Ru in P6<sub>3</sub>/mmc, ordered alloy formed by replacing 1 out of every 16 Ru atoms with Zn, neutral Ru15Zn cell of symmetry P-6m2, in tension along [0001], other stresses relaxed by DFT (r2SCAN) (remark: run without spin, though a magnetic state lies lower at the highest stress) => true tensile stress at 15% strain 31.2 GPa, true tensile stress at 17.5% strain 29.9 GPa
Al3Sc in Pm-3m, L12 structure, under a constant hydrostatic pressure of 4 GPa, in tension along [111], other stresses relaxed, stress and strain counted from the hydrostatic state by DFT-PBEsol (remark: past the first instability in r2SCAN) => true tensile stress at 17.5% strain 19.6 GPa, true tensile stress at 20% strain 20.0 GPa, true tensile stress at 22.5% strain 20.2 GPa, true tensile stress at 25% strain 20.4 GPa, true tensile stress at 27.5% strain 20.6 GPa, true tensile stress at 30% strain 20.6 GPa